First-principles data

| Formula | Case | Theory | Remark | Result |
|---|---|---|---|---|
| the aqueous equilibrium [Zn(H2O)6]²⁺ + C3H6NO2⁻ ⇌ [Zn(C3H6NO2)(H2O)4]⁺ + 2 H2O | ligand, in any protonation state: L-alaninate | ωB97M-V/SMD//B3LYP-D4 with 12 explicit outer waters | this method missed its lab check; the method's mean absolute error on like measurements is 1.8 log units | base-10 logarithm of the binding constant K at 25 °C 7.8; standard reaction Gibbs energy at 25 °C -44.5 kJ mol⁻¹ |
| aqueous-phase complexation of [AlF₄(H₂O)₂]⁻ with F⁻ yielding [AlF₅(H₂O)]²⁻ and H₂O | - | LC-ωPBE-D3(BJ)/SMD//B3LYP-D4 with no outer waters | the same calculation in ωB97M-V/SMD missed its lab check; the method's mean absolute error on like measurements is 8.8 log units | base-10 logarithm of the binding constant K at 25 °C 9.8 |
| complexation reaction [Cu(C₃H₄N₂)(OH)] + C₃H₃N₂⁻ → [Cu(C₃H₃N₂)₂]⁻ + H₂O in water | ligand, in any protonation state: pyrazole | ωB97M-V/SMD//B3LYP-D4 with 12 explicit outer waters plus a DLPNO-CCSD(T) correction found without them | the same calculation in ωB97M-V/SMD missed its lab check; the method's mean absolute error on like measurements is 2.3 log units | base-10 logarithm of the binding constant K at 25 °C 6.2 |
| reaction [Sn(H₂O)₅]²⁺ + SO₄²⁻ ⇌ [Sn(SO₄)(H₂O)₃] + 2 H₂O in aqueous solution | ligand, in any protonation state: sulfate | ωB97M-V/SMD//B3LYP-D4 with no outer waters | this method missed its lab check; the method's mean absolute error on like measurements is 8.1 log units | base-10 logarithm of the binding constant K at 25 °C 14.4; standard reaction Gibbs energy at 25 °C -82.5 kJ mol⁻¹ |
| [Sr(H₂O)₉]²⁺(aq) + F⁻(aq) ⇌ [SrF(H₂O)₇]⁺(aq) + 2 H₂O | - | ωB97M-V/SMD//B3LYP-D4 with 12 explicit outer waters | this method missed its lab check; the method's mean absolute error on like measurements is 1.8 log units | base-10 logarithm of the binding constant K at 25 °C 3.0; standard reaction Gibbs energy at 25 °C -17.4 kJ mol⁻¹ |
| aqueous complex formation ([Pd(H₂O)₄]^2+ + C₆H₄N₃^- = [Pd(C₆H₄N₃)(H₂O)₃]^+ + H₂O) | ligand, in any protonation state: benzotriazole | LC-ωPBE-D3(BJ)/SMD//B3LYP-D4 with no outer waters | the same calculation in ωB97M-V/SMD missed its lab check; the method's mean absolute error on like measurements is 8.8 log units | base-10 logarithm of the binding constant K at 25 °C 22.3 |
| the aqueous equilibrium [Hg(H2O)6]²⁺ + C3H2O4²⁻ ⇌ [Hg(C3H3O4)(OH)(H2O)2] + 3 H2O | ligand, in any protonation state: malonate | DLPNO-CCSD(T)/CBS//B3LYP-D4 plus ωB97M-V/SMD solvation with no outer waters | the same calculation in ωB97M-V/SMD missed its lab check; the method's mean absolute error on like measurements is 9.5 log units | base-10 logarithm of the binding constant K at 25 °C 23.1 |
| aqueous equilibrium [Ce(H2O)9]⁴⁺ + C2O4²⁻ ⇌ [Ce(C2O4)(H2O)6]²⁺ + 3 H2O | ligand, in any protonation state: oxalate | r2SCAN-D4/SMD//B3LYP-D4 with 12 explicit outer waters | the same calculation in ωB97M-V/SMD missed its lab check; the method's mean absolute error on like measurements is 1.9 log units | base-10 logarithm of the binding constant K at 25 °C 15.7 |
| aqueous-phase complexation of [AgI₂(H₂O)]⁻ with I⁻ yielding [AgI₃]²⁻ and H₂O | - | r2SCAN-D4/SMD//B3LYP-D4 with 12 explicit outer waters | the same calculation in ωB97M-V/SMD missed its lab check; the method's mean absolute error on like measurements is 1.9 log units | base-10 logarithm of the binding constant K at 25 °C -0.4 |
| the aqueous equilibrium [Co(H2O)6]³⁺ + Cl⁻ ⇌ [CoCl(H2O)5]²⁺ + H2O | - | ωB97M-V/SMD//B3LYP-D4 with 12 explicit outer waters plus a DLPNO-CCSD(T) correction found without them | the same calculation in ωB97M-V/SMD missed its lab check; the method's mean absolute error on like measurements is 2.3 log units; a large T1 diagnostic | base-10 logarithm of the binding constant K at 25 °C 5.6 |
| aqueous equilibrium [Zn(H2O)6]²⁺ + C10H12N2O8⁴⁻ ⇌ [Zn(C10H12N2O8)]²⁻ + 6 H2O | ligand, in any protonation state: ethylenediaminetetraacetate | r2SCAN-D4/SMD//B3LYP-D4 with no outer waters | the same calculation in ωB97M-V/SMD missed its lab check; the method's mean absolute error on like measurements is 8.8 log units | base-10 logarithm of the binding constant K at 25 °C 44.2 |
| [CdF₂(H₂O)₄](aq) + F⁻(aq) ⇌ [CdF₃(H₂O)₂]⁻(aq) + 2 H₂O | - | ωB97M-V/SMD//B3LYP-D4 with no outer waters | this method missed its lab check; the method's mean absolute error on like measurements is 8.1 log units | base-10 logarithm of the binding constant K at 25 °C 9.8; standard reaction Gibbs energy at 25 °C -55.9 kJ mol⁻¹ |
| the aqueous equilibrium [FeF4(H2O)2]⁻ + F⁻ ⇌ [FeF5(H2O)]²⁻ + H2O | - | ωB97M-V/SMD//B3LYP-D4 with 12 explicit outer waters | this method missed its lab check; the method's mean absolute error on like measurements is 1.8 log units | base-10 logarithm of the binding constant K at 25 °C -0.2; standard reaction Gibbs energy at 25 °C 1.2 kJ mol⁻¹ |
| the aqueous equilibrium [Fe(H2O)6]³⁺ + C6H5N3 ⇌ [Fe(C6H5N3)(H2O)5]³⁺ + H2O | ligand, in any protonation state: benzotriazole | PBE0-D3(BJ)/SMD//B3LYP-D4 with no outer waters | the same calculation in ωB97M-V/SMD missed its lab check; the method's mean absolute error on like measurements is 8.8 log units | base-10 logarithm of the binding constant K at 25 °C 1.4 |
| aqueous-phase ligand substitution step [Cu(C₃H₄N₂)(H₂O)₅]²⁺ + C₃H₄N₂ ⇄ [Cu(C₃H₄N₂)₂(H₂O)₄]²⁺ + H₂O | ligand, in any protonation state: pyrazole | ωB97M-V/SMD//B3LYP-D4 with 12 explicit outer waters | this method missed its lab check; the method's mean absolute error on like measurements is 1.8 log units | base-10 logarithm of the binding constant K at 25 °C 4.9; standard reaction Gibbs energy at 25 °C -27.9 kJ mol⁻¹ |
| the aqueous equilibrium [Cu(H2O)6]²⁺ + C2H3N4⁻ ⇌ [Cu(C2H4N4)(OH)(H2O)3]⁺ + 2 H2O | ligand, in any protonation state: 3-amino-1,2,4-triazole | LC-ωPBE-D3(BJ)/SMD//B3LYP-D4 with no outer waters | the same calculation in ωB97M-V/SMD missed its lab check; the method's mean absolute error on like measurements is 8.8 log units | base-10 logarithm of the binding constant K at 25 °C 19.6 |
| [In(H₂O)₆]³⁺(aq) + C₂H₇NO(aq) ⇌ [In(C₂H₇NO)(H₂O)₄]³⁺(aq) + 2 H₂O | ligand, in any protonation state: ethanolamine | r2SCAN-D4/SMD//B3LYP-D4 with 12 explicit outer waters | the same calculation in ωB97M-V/SMD missed its lab check; the method's mean absolute error on like measurements is 1.9 log units; a structure keeps a stray imaginary mode | base-10 logarithm of the binding constant K at 25 °C 4.8 |
| the aqueous equilibrium [Sn(H2O)5]²⁺ + C6H4O2²⁻ ⇌ [Sn(C6H4O2)(H2O)2] + 3 H2O | ligand, in any protonation state: catecholate | r2SCAN-D4/SMD//B3LYP-D4 with 12 explicit outer waters | the same calculation in ωB97M-V/SMD missed its lab check; the method's mean absolute error on like measurements is 1.9 log units | base-10 logarithm of the binding constant K at 25 °C 16.8 |
| aqueous equilibrium [In(H2O)6]³⁺ + C6H6NO6³⁻ ⇌ [In(C6H6NO6)(H2O)3] + 3 H2O | ligand, in any protonation state: nitrilotriacetate | r2SCAN-D4/SMD//B3LYP-D4 with no outer waters | the same calculation in ωB97M-V/SMD missed its lab check; the method's mean absolute error on like measurements is 8.8 log units | base-10 logarithm of the binding constant K at 25 °C 43.8 |
| [Sc(H₂O)₇]³⁺(aq) + H₃SiO₄⁻(aq) ⇌ [Sc(H₃SiO₄)(H₂O)₅]²⁺(aq) + 2 H₂O | ligand, in any protonation state: silicate | ωB97M-V/SMD//B3LYP-D4 with 12 explicit outer waters plus a DLPNO-CCSD(T) correction found without them | the same calculation in ωB97M-V/SMD missed its lab check; the method's mean absolute error on like measurements is 2.3 log units | base-10 logarithm of the binding constant K at 25 °C 8.5 |
| [Bi(H₂O)₈]³⁺(aq) + C₅H₇O₂⁻(aq) ⇌ [Bi(C₅H₇O₂)(H₂O)₆]²⁺(aq) + 2 H₂O | ligand, in any protonation state: acetylacetonate | LC-ωPBE-D3(BJ)/SMD//B3LYP-D4 with no outer waters | the same calculation in ωB97M-V/SMD missed its lab check; the method's mean absolute error on like measurements is 8.8 log units | base-10 logarithm of the binding constant K at 25 °C 19.1 |
| [FeCl₅(H₂O)]²⁻(aq) + Cl⁻(aq) ⇌ [FeCl₆]³⁻(aq) + H₂O | - | r2SCAN-D4/SMD//B3LYP-D4 with no outer waters | the same calculation in ωB97M-V/SMD missed its lab check; the method's mean absolute error on like measurements is 8.8 log units | base-10 logarithm of the binding constant K at 25 °C -5.3 |
| [Cu(H₂PO₄)(H₂O)₅]⁺(aq) + H₂PO₄⁻(aq) ⇌ [Cu(H₂PO₄)₂(H₂O)₄](aq) + H₂O | ligand, in any protonation state: phosphate | r2SCAN-D4/SMD//B3LYP-D4 with no outer waters | the same calculation in ωB97M-V/SMD missed its lab check; the method's mean absolute error on like measurements is 8.8 log units | base-10 logarithm of the binding constant K at 25 °C 8.8 |
| the aqueous equilibrium [Cd(H2O)7]²⁺ + C2H6O7P2²⁻ ⇌ [Cd(C2H6O7P2)(H2O)4] + 3 H2O | ligand, in any protonation state: 1-hydroxyethane-1,1-diphosphonate | ωB97M-V/SMD//B3LYP-D4 with no outer waters | this method missed its lab check; the method's mean absolute error on like measurements is 8.1 log units | base-10 logarithm of the binding constant K at 25 °C 14.3; standard reaction Gibbs energy at 25 °C -81.4 kJ mol⁻¹ |